According to PBEsol ΔSCF on r2SCAN+rVV10 geometries, an N atom (bonded to 2 C and Hf, and to Si of the surface) of intact adsorbed Hf(NMe2)4 on a-Si$_3$N$_4$ with 4.3 NH$_2$ sites and 4.3 NH sites per nm² of surface (0.86 nm⁻² coverage) (remark: its lab check passed, but had no case like this; one small patch, and a learned potential made the glass; the surface is metastable, as it has a lower form; a bond of the surface opens) has a core-level N 1s binding energy (from the vacuum level of the adsorbate-free surface, calibrated to one measured line) of 403.64 eV and a core-level N 1s binding-energy shift (relative to the substrate's own line) of 2.47 eV.